Simulation summary

Crystal, Space group, System, Method, Remark, Result
bare AlN (10-10) substrate, -, "F atom (bonded to Al of the surface; one of 2 alike) of reacted WF6 (split into F4W (on Al and N) and 2 × F (on Al)), surface coverage 1.08 nm⁻²", r2SCAN on r2SCAN+rVV10 geometries, other products may be lower, "atoms-in-molecules (AIM) charge on F in the ground state -0.86 e; Bader charge on F in the core-hole state, including the charge of the hole -0.01 e; gain in QTAIM electron population of the adsorbate due to the core hole (exaggerates the charge transfer) 0.11"
tetragonal Ni2P2Y, I4/mmm, r2SCAN-optimized geometry, r2SCAN with spin–orbit coupling + Boltzmann transport with a constant mean free path, not checked against measurements, "transverse orbital magnetoresistance ratio averaged over three axes for field times mean free path of 100 T nm 0.61 %; transverse orbital magnetoresistance ratio averaged over three axes for field times mean free path of 1000 T nm 17 %; relative resistivity change from orbital motion in a longitudinal magnetic field, averaged over three axes at Bℓ = 100 T nm 0.47 %; relative resistivity change from orbital motion in a longitudinal magnetic field, averaged over three axes at Bℓ = 1000 T nm 13 %"
the gas-phase reaction Zr(OEt)4 + H2O → Zr(OH)(OEt)3 + EtOH, -, -, CCSD(T)//PBE0-D3(BJ), not checked against measurements; the saddle lies below the separated products; the reactants first form a complex; the barrier from the reactants' complex may be much higher, "Δ‡H (one step, 298 K, from separated reactants) -10.0 kJ/mol"
alpha-quartz O2Si, P3221, "Zn_Si, spin state with total moment 0 μB for defect charge 0 and 1 μB for defect charge -1", r2SCAN + one-dimensional multiphonon theory with HSE06 coupling, "the spin is unsure; a lower electronic state was found; one vibration describes it poorly; from an extrapolated curve; near or past the s-wave limit, so it only shows fast capture; such values missed their lab check badly, and real capture can be far faster", "electron-capture cross section of the 0 charge state at room temperature, direct multiphonon process 7.7e-14 cm²"
"Co–W pair (neutral atoms, isolated)", -, "spin treatment: unrestricted, state: lowest found", scalar-relativistic PBE0, unlike r2SCAN's, N↑ − N↓ at 0.45 Å separation 1; N↑ − N↓ at 0.7 Å separation 3
Si dangling bond with two Ge back bonds and one O back bond near the interface between a HfO2/SiO2 stack and Si0.75Ge0.25(001) strained to the Si lattice constant, -, "0.4 Å into the Si0.75Ge0.25 from interface 4, the lower (001) face of Si0.75Ge0.25 against SiO2, total charge 0, reaction: Si-H → H in one of that atom's back bonds", HISS, one path at one site in one model; the same calculation in HSE06 missed its lab check, ΔE‡ (forward) 2.22 eV; reverse energy barrier 0.20 eV; ΔE_rxn 2.02 eV
m-HfO2, -, "Fe_Hf, charge +2, spin 3, about C1 symmetry, nucleus: O with 1 Fe at 1.80 Å and 2 Hf at 2.16 to 2.18 Å, 1.8 Å from the atom with the most spin", HSE06, "a lower, rearranged state exists", site-projected net spin of p character (PAW sphere) 0.101 electrons
tetragonal N5Ta4, I4/m, "Co_N, lowest-energy inequivalent site", r2SCAN, not checked against measurements, E_sol(Co) vs. bulk Co and N2 3.61 eV
bare Rh(111), -, "surface Rh atom (bonded to 9 Rh, and to O of the adsorbate; level with the adsorbate-free surface's top heavy atom) beside intact adsorbed dicobalt hexacarbonyl tert-butylacetylene, coverage 1.01 per nm²", RPBE ΔSCF on r2SCAN+rVV10 geometries, "its lab check passed, but had no case like this; at best metastable, as a reacted form is lower", Rh 3d5/2 core-level binding energy relative to EF (calibrated against one experimental peak) 306.85 eV; Rh 3d5/2 CLS relative to the substrate component -0.37 eV
a-Al2O3 (7.2 OH/nm²), -, "reaction O-H* + MoO2Cl2 → O-MoO2Cl* + HCl at a full inhibitor layer of trichloro(propyl)silane (bound by Si(nPr)Cl3 + H* → SiC3H7Cl2* + HCl; 2.7 per nm²), 1.11 nm² slab cell, gas phase at 10 Pa", transition-state theory on ωB97M-V//r2SCAN+rVV10, "not checked against measurements; from a constrained structure, not a true saddle; one patch of a glass that a learned potential made; the separated products may be too high; the slab has a lower form; with estimated vibrations", "log10 of the net rate per site in s⁻¹ at 250 °C, ignoring competing reactions -3.6; log10 of the net rate per site in s⁻¹ at 400 °C, ignoring competing reactions -3.1; log10 of the net rate per site in s⁻¹ at 550 °C, ignoring competing reactions -2.7"
wurtzite GaN, P63mc, "Mg_Ga, charge 0, spin 1/2, about C1 symmetry, nucleus: Ga with 4 N at 1.91 to 1.96 Å, 3.8 Å from the atom with the most spin, mean of 2 alike", DD-PBE0 on HSE06 geometries, may not be the lowest state of this charge; the cell is far too small for this state, CQ(⁶⁹Ga) -11.3 MHz; ∫(ρ↑ − ρ↓) dV over the atom's Voronoi cell -0.001 electrons
MoSi2, I4/mmm, "C11b structure, in shear on (110) along [1-11], other stresses relaxed", RPBE, not checked against measurements, critical engineering shear strain at the stress peak 24.5 %
rutile O2Sn, -, Cl_i, r2SCAN with HSE06 band edges + a polaron self-interaction correction, a lower state may be missing; the host's gap may be too narrow, trap level Et − Ev (+/0) 2.12 eV; trap depth Ec − Et (+/0) 0.73 eV
"In-Ga-Zn oxide (amorphous, 1:1:4 metal atomic ratio)", -, "O atom (of a hydroxyl; neighbours Zn at 2.01 Å (which has 4 O), Zn at 2.09 Å (5 O), In at 2.21 Å (6 O); H at 0.974 Å; 0.97 Å from the defect) at interstitial H (charge +1; as a hydroxyl; nearest metals Zn at 2.3 Å, Zn at 2.5 Å, Zn at 2.5 Å, In at 2.6 Å and Ga at 2.7 Å)", HSE06 ΔSCF on r2SCAN geometries, "a learned potential made the glass; without the cell's charged background, about 0.2 eV higher per unit of positive charge", "O 1s chemical shift in binding energy, referenced to the average of all O sites in the defect-free film 1.91 eV"
tetragonal PTa, I41md, "freestanding [110]-oriented nanowire, 1.24 nm in diameter,, 36 atoms/cell, cell formula Ta18P18, 300 K, I ∥ wire axis", PBEsol + non-self-consistent spin-orbit coupling on rescaled r2SCAN geometries, not checked against measurements; partly reconstructed from the ideal cut; the k-mesh may miscount a channel, ballistic Landauer conductance at μ − EF = -0.2 eV 4.83 G₀; ballistic Landauer conductance at μ − EF = -0.1 eV 4.33 G₀; ballistic Landauer conductance at μ − EF = +0.1 eV 3.71 G₀; ballistic Landauer conductance at μ − EF = +0.2 eV 3.40 G₀
the reaction Co(CO)3(NO)* → Co(CO)3* + NO* on Si-terminated CoSi2(111) precovered with 2.7 O per nm², -, 1.12 nm² cell, RPBE//rev-vdW-DF2, "the surface itself rearranges; DFT didn't follow the whole path; the reactant is unbound in this method, so this means little", "ETS − EIS, with the adsorbed reactant as initial state 1.06 eV"
InGaZnO4 (R3m) with Zr on 11.1% of the Ga sites (1.4×10²¹ cm⁻³), -, "crystal with Ga and Zn in separate layers, periodic array of neutral dopants, at the undoped r2SCAN lattice, no spin-orbit coupling", HSE06 on r2SCAN geometries, not checked against measurements, "M_rms·V_cell for dopant scattering of electrons (q = 0.73 Å⁻¹, states 1.51 eV from Ec) 50 eV Å³"
RuO on the Ru/Si-terminated CsCl-type RuSi(110) surface, -, -, rev-vdW-DF2, -, total net Bader charge summed over the adsorbate atoms -0.42 e; ΔΦ_ads at an area of 0.97 nm² per adsorbate 0.62 eV; highest harmonic vibrational frequency of the adsorbate 902 1/cm
body-centered cubic Mo, -, "Au–vacancy pair moving on the Mo sublattice, path: the lowest for long-range travel", PBEsol, this method missed its lab check, "minimum eigenvalue of ΔPij = Pij(saddle) − ⟨Pij(ground state)⟩, averaged over orientations, P being the elastic dipole tensor (positive for expansion) -3.2 eV; intermediate principal value of the saddle-point elastic dipole tensor relative to the orientation-averaged ground state (positive = expansive) 1.1 eV; max. principal value of the migration dipole tensor, transition state minus orientational average of the ground state (> 0 for expansion) 4.2 eV"
"(Al, Cl) co-doped anatase TiO2 (2 Al_Ti + 2 Cl_O in 8 f.u.)", -, "energetically most favorable arrangement found, stress-free cell (P-1)", DD-PBE0 on r2SCAN+rVV10 geometries, not checked against measurements, computed bandgap energy 4.29 eV
a regular Si-Si bond near the interface of SiO2 on Si(001) under 1.5% biaxial compression, -, "1.5 Å into the Si from interface 1, at a site bonded to 1 O + 3 Si, Fermi level at the VBM of Si", r2SCAN, one site in one model; a lower state of another sort isn't counted; not checked against measurements, E_f(q = 0) relative to the neutral as-built site 0.00 eV
LuCu4Al8, I4/mmm, r2SCAN structure, r2SCAN with spin–orbit coupling + Boltzmann transport with a constant relaxation time, the same calculation in r2SCAN missed its lab check on Hall coefficients for a constant mean free path; a component's sign depends on the scattering that is assumed, weak-field ordinary Hall coefficient at 295 K with the magnetic field along the a axis 4.45 ×10⁻¹⁰ m³/C; initial slope dρ_H/dB of the ordinary Hall resistivity at 295 K for B ∥ c (negative if electron-like) 2.47 ×10⁻¹⁰ m³/C; directional mean of the ordinary Hall coefficient for ωcτ ≪ 1 at 295 K (RH < 0 for electrons) 3.79 ×10⁻¹⁰ m³/C
"monoclinic (P21/c) HfO2 with Y on 6.25% of the cation sites, Sc on 6.25% of the cation sites and compensating vacancies on 3.12% of the O sites", -, "stress-free, one quasi-random Hf28Y2Sc2O62 cell", r2SCAN, not checked against measurements, ΔE vs. Pca2_1 -51.0 meV per formula unit
zinc-blende AsGa, -, "Te_As, charge state +1", PBEsol, -, Te–Ga distance to the 4 nearest Ga neighbors 2.68 angstrom; Te–Ga bond-stretching force constant (4 nearest Ga neighbours) 4.0 eV/Å²
"initially bare Ge(100), with buckled dimers (p(2×2)), after adsorbing 4.7 F per nm²", -, "removal of one surface atom as GeF2(g), 1.28 nm² cell", r2SCAN+rVV10, not checked against measurements; an upper bound, "E_rem, lowest value among the sites found, any ligands sourced from the surface 3.06 eV"
fcc Cu(001) / 4 atomic planes of rock-salt TiN(001) / fcc Cu(001) junction, -, "written from the bottom layer up, lattice-matched with 13:10:13 surface cells, strains up to 2.4%, close-packed rows misoriented by 15° at the lower interface and 15° at the upper", r2SCAN, an idealized interface, "electrons lost per unit area by the lower Cu (Bader analysis, negative if gained) -0.7 e/nm²; net sheet charge density of the TiN (Bader partitioning) 1.4 e/nm²; Bader charge transfer per unit area, top Cu (positive when this Cu donates electrons) -0.7 e/nm²"
amorphous In-Zn-O with In:Zn = 1:3, -, "O atom (bonded to 1 In and 3 Zn at 1.95 to 2.11 Å), melt-quench model no. 4, without defects", HSE06 on r2SCAN geometries, such values missed their lab check; a learned potential made the glass, C_Q (e²qQ/h) of ¹⁷O -1.73 MHz
*AlHCl2 → *AlCl2 + *H on the Al/Sc-terminated Al3Sc(111) facet, -, -, harmonic transition-state theory on RPBE//rev-vdW-DF2, -, "log10 kf(200 °C) in s⁻¹ 12.7; log10 kf(300 °C) in s⁻¹ 12.8; log10 kf(400 °C) in s⁻¹ 12.8; log10 of the reverse rate constant in s⁻¹ at 300 °C, per site at unit coverages 9.5; log10 γ at 300 °C, γ = reaction probability per gas-surface collision 0.0"
"freestanding (001)-oriented film of GeO2 in the α-PbO2 structure (Pbcn, 2 cation layers thick)", -, "Miller indices referred to a 4.3 × 5.3 × 4.8 Å cell, clean surface", r2SCAN+rVV10, "not checked against measurements; the film left that phase as it relaxed, and what it became depends on the search", "surface excess stress per side of the slab, parallel to the 4.30 Å cell axis (negative if compressive) -2.29 N/m; excess stress per surface transverse to the 4.30 Å cell edge (positive values tensile) -7.08 N/m; absolute excess shear stress per surface along the 4.30 Å lattice vector 0.00 N/m"
"initially bare Al(111), after adsorbing 29.0 F per nm²", -, "removal of one surface atom as AlF3(g), 0.83 nm² cell", r2SCAN+rVV10, "not checked against measurements; a rebuilt layer, which a real surface needn't reach; an upper bound", "E_rem, lowest value among the sites found, any ligands sourced from the surface 5.89 eV"
amorphous Si3N4 with 4.3 NH2 and 4.3 NH per nm², -, "etch step (*N)2SiF2 + HF(g) → (*N)SiF3 + *NH (HF breaking the Si-N back bond; once the site has reacted with 1 HF), at the Si that starts bonded to F at 1.59, F at 1.61, N at 1.73 and N at 1.75 Å, whose 1.73 Å bond breaks, 1.16 nm² cell", r2SCAN+rVV10, "this method missed its lab check on barriers; its edge-sharing tetrahedra may be unusually reactive; one patch of a glass that a learned potential made; one site of one small amorphous model; the surface is metastable, as it has a lower form", intrinsic activation barrier (referenced to the adsorbed reactants) 1.22 eV; TS energy relative to isolated reactants 0.74 eV; reverse activation barrier 0.96 eV
gas-phase dissociation iPrNH2⁺ → (CH3)2CNH2⁺ + H, -, parent molecule: isopropylamine, ωB97M-V//ωB97X-D3(BJ), not checked against measurements, dissociation energy at 0 K 0.38 eV